DFT results

## HfZrN2 (space group P4/mmm)
PBEsol results
formation energy per atom: -2.0 eV atom⁻¹

## Fe₂PtNi (space group I4/mmm, #139)
r2SCAN results
remark: doubtful: it includes the strain energy of another functional's geometry
formation energy per atom: -0.2 eV atom⁻¹

## Lu₄RuAuAg₂ (space group R3̄m, #166)
PBEsol results
formation energy per atom: -0.5 eV atom⁻¹

## InB3N2P2 (space group P-6m2)
LDA results
formation energy per atom: 0.5 eV atom⁻¹